Task: estimate the r²SCAN+D3(BJ) result for a (10-10) slab of hexagonal Mg3Y3IrPt2 (No. 189) (12.6 Å thick).
Answer: work function Φ 3.08 eV

Q: What does r²SCAN give for the (10-10) surface of RbAgF2 (R-3m) (5.9 Å film)?
A: The electron affinity χ is 3.21 eV.

Q: What does r²SCAN give for a (110) slab of cubic NbCoNiAl (No. 216) (10.4 Å thick) (remark: doubtful)?
A: The mean NN distance is 2.513 Å, the film thickness t from the outermost nuclear positions is 8.474 Å and the min. internuclear distance is 2.433 Å.

Task: estimate the GGA-PBEsol result for a (11-20) slab of trigonal SrPtTeO6 (No. 149) (7.9 Å thick).
Answer: ionisation energy 5.85 eV

Q: What does r²SCAN give for the neutral lithium self-interstitial (Li_i) in monoclinic Li4Ba3Bi4 (No. 12) (supercell of 33 atoms)?
A: The maximum atomic displacement in the host lattice is 0.536 Å.

Task: estimate the GGA-PBEsol result for trigonal CaCu2AsP (No. 156).
Answer: density of states within about 0.4 eV of the Fermi energy 0.573 states/eV per atom

Task: estimate the GGA-PBEsol result for a neutral palladium vacancy (V_Pd) (site 6 of 7) in orthorhombic Pt3Pd13 (No. 38) (supercell of 32 atoms, under platinum-rich conditions).
Answer: ΔEf 1.27 eV

Task: estimate the GGA-PBEsol result for orthorhombic HgZn3SeTe3 (No. 38).
Answer: calculated ε(lowest unoccupied) − ε(highest occupied) 0.000 eV